Computed values

- In₅NAs₄ (Imm2, orthorhombic): r2SCAN meta-GGA (remark: without LO-TO splitting) ω_max(Γ) 497 cm-1
- CoRh (Amm2, orthorhombic), cell parameters taken from FeCo: PBEsol+DMFT largest equal-time local magnetic moment of any d shell 1.502 Bohr magnetons